Computed values

| Compound | Symmetry | System | Method | 248 nm transmittance as a wire-grid polarizer [%] |
|---|---|---|---|---|
| rhombohedral Zr6CN3 | No. 146 | gap: HSE06, wavelength: 248, period: 100, width: 30, height: 300 | Meep, on r2SCAN | 19 |
| hexagonal SnTaS2 | No. 194 | gap: HSE06, wavelength: 248, period: 100, width: 30, height: 200 | Meep, on r2SCAN | 31 |